DFT results

1. Na2YLaO4 in P2/m: DFT-PBEsol effective mass of electrons 0.45 m_e
2. Ni3S4 (trinickel tetrasulfide) in R-3m: rev-vdW-DF2 ΔH_f -0.38 eV atom⁻¹; vs experiment: Ni3S4 (Fd-3m): formation enthalpy = -301.2 kJ/mol (298 K)